compound & space group & system & method & remark & result \\
\hline
Ti-on-Ga substitutional defect near the amorphous Al$_{2}$O$_{3}$/amorphous InGaZnO$_{4}$ heterointerface & - & 0.5 Å into the amorphous InGaZnO4 from interface 2, at a site bonded to 5 O, Fermi level at the VBM of amorphous InGaZnO4, against hcp Ti and α-Ga & HISS & one site in one model; a hybrid's energy for a metal is a doubtful reference; not checked against measurements & formation energy, charge state +1 -7.29 eV; formation energy, charge state 0 -3.63 eV \\
wet-etch step in which aqueous H$_{2}$O$_{2}$ breaks the Y-O bond of the Y$_{2}$O$_{3}$ cluster model Y(OH)F(H$_{2}$O)-OY(OH)$_{2}$(H$_{2}$O) while keeping its own O-O bond & - & 3 additional explicit H₂O, etchant at 1 mol L⁻¹, path starting with binding of the new group at the metal center & PBE0-D3(BJ)/SMD//B3LYP-D4 & this method missed its lab check; the metal has fewer neighbors than in many solids, so may react far more easily than its film; the metal may hold too few waters; ωB97M-V's barriers on metals are below measured ones; forms with a further bridge, which can be much lower, were left out & log₁₀(k$_{TST}$/s⁻¹) per bond (25 °C, [etchant] = 1 M) 7.3 \\
P migration (outward) at TaSi$_{2}$(10$\bar{1}$2) (Si termination) & - & initial state: most stable subsurface site down to 2.15 Å, final state: most stable surface site, 1.0 P atoms nm⁻² & RPBE + harmonic transition-state theory on rescaled rev-vdW-DF2 geometries and vibrations & not checked against measurements; a host atom moved far off its site; metastable, as a structure with a displaced host atom lies over 1 eV lower; rough, as the saddle is mainly a motion of other atoms & base-10 logarithm of the rate constant in s⁻¹ at 200 °C 9.3; base-10 logarithm of the rate constant in s⁻¹ at 300 °C 9.9; base-10 logarithm of the rate constant in s⁻¹ at 400 °C 10.4 \\
ferroelectric Pca2_1 Hf$_{0.5}$Zr$_{0.5}$O$_{2}$(001) film sandwiched between Ti-terminated TiN(111) electrodes under short-circuit conditions & - & 8 cation planes thick, ordered alloy, rock-salt TiN strained to fit the film, abrupt single-domain model, polarization counted from cubic fluorite, polarized from bottom to top, with one added O atom between cation planes 1 and 2 from the bottom, one per 79 Å², neutral cell, planes counted from the interface that the polarization points away from & r2SCAN+rVV10 & not checked against measurements; the film became distorted at an interface & mean QTAIM charge of the cations in cation plane 7 2.54 e; mean QTAIM charge of the cations in cation plane 8 1.99 e \\
α-cristobalite SiO$_{2}$(101) with a surface chlorine density of 4.9 nm⁻² & - & etch step (*O)2SiCl2 + HF(g) → (*O)SiCl2F + *OH (HF breaking the Si-O back bond; once the site has reacted with 1 HCl), computational cell spanning 1.63 nm² in the surface plane & HSE06-D3(BJ)//r2SCAN+rVV10 with a CCSD(T) cluster correction & not checked against measurements & adsorption energy E$_{ads}$ before reaction (negative = exothermic) -0.16 eV; reaction energy ΔE$_{r}$ (product relative to isolated reactants) 0.33 eV \\
Al(CH3)2Cl adsorbed on Al/Co-terminated CoAl(110) precovered with 3.3 CH2CHCH2 per nm² & - & 0.91 nm² cell & RPBE//rev-vdW-DF2 & the same calculation in rev-vdW-DF2 missed its lab check on clean surfaces & energy of adsorption (negative = exothermic) 0.23 eV \\
reaction Ni(Me-amd)2(g) + BH3(g) → Ni(s) + BH2N(C(CH3)(NCH3))(CH3)(g) + HMe-amd(g) & - & HMe-amd: N,N'-dimethylacetamidine, Me-amd: N,N'-dimethylacetamidinate & ωB97M(2) with measured sublimation enthalpies & the same calculation in ωB97M-V missed its lab check & change in enthalpy on reaction, ΔH, at 298 K -1.89 eV \\
uncovered ($\bar{1}$11) face of HfO$_{2}$ in the monoclinic phase & - & one impact of a neutral 25 eV C atom, θ = 0°, aim point 0.1 Å from the topmost Hf atom, impact parameters 1.69 Å to O at the top and 0.10 Å to Hf at 0.9 Å below the top, T = 0 K & RPBE molecular dynamics & not checked against measurements; one trajectory, not a mean & maximum depth d$_{max}$ of C below the topmost host atom (negative above it) -0.24 angstrom; max. target-atom recoil energy 5.60 eV \\
MoN & Pnma & interstitial Re atom & PBEsol on r2SCAN geometries & not checked against measurements; the perfect host can distort, which makes this less sure & Re defect formation energy (reference: elemental bulk Re) 8.09 eV \\
the reaction Al(CH3)F2* → Al(CH3)F* + F* on Pt(111) & - & - & harmonic transition-state theory on optB88-vdW//rev-vdW-DF2 & the same calculation in rev-vdW-DF2 missed its lab check on barriers & log10 of the reaction probability per incident gas molecule at 300 °C -2.4 \\
pristine aluminum (111) substrate & - & C atom (in C6H5CoO; bonded to O and Co) of the adsorbed product of the step CoCp(CO)2 → Co(C5H5)(CO)* + CO*, coverage = 0.91/nm2 & r2SCAN ΔSCF on r2SCAN+rVV10 geometries & its lab check passed, but had no case like this; the product may have lower forms & binding energy of the C 1s photoemission line (zero at the Fermi level, calibrated using one measured line) 286.38 eV \\
wurtzite Zn0.67Mg0.33O with Se on 4.17% of the anion sites & - & stress-free, one quasi-random Zn32Mg16O46Se2 cell, uniform polarization reversal through the layered hexagonal structure & HSE06 on r2SCAN+rVV10 geometries & not checked against measurements & energy barrier to polarisation reversal, ΔE$_{b}$ 98.6 meV per formula unit \\